First-principles data

At the TM level, NbMnZn₂O₆ (space group P1, No. 1) shows a highest spin magnetic moment among all atomic sites of 3.589 Bohr magnetons.
According to r2SCAN, a neutral Mo vacancy (site 1 of 3) in Mo3VS5Se3 (space group P3m1) (36-atom cell, from the pure elements) (remark: doubtful: it includes the strain energy of another functional's geometry) has a defect formation energy of 6.0 eV.
According to r2SCAN+D4, the point defect V_Br× in BiSrCsBr₆ (space group P312, No. 149) (27-atom supercell, referenced to the pure elements) has a defect formation energy of 2.9 eV.
At the PET-OMAD-S (machine-learned potential) level, Sr2Ag2PBi (space group P3m1) shows a volume of 26 Å^3/atom.
According to r2SCAN, Sc6AlN7 (space group I4/mmm) has a lattice parameter along the a axis of 3.155 Å and a length of lattice vector c of 30.97 Å.
According to r2SCAN-L, the (110) face of GaNiSc₂ (space group P4/mmm, No. 123) (6.8 Å thick layer) has a vacuum work function of 3.8 eV.
According to OFR2, RhOsBa₂O₆ (space group R-3, No. 148) has a volume of 13 Å^3/atom.
At the TASK level, the (110) face of PtRh₃ (space group P4/mmm, No. 123) (7.6 Å thick layer) shows a density of states within about 0.2 eV of the Fermi energy of 1.625 states/eV per atom.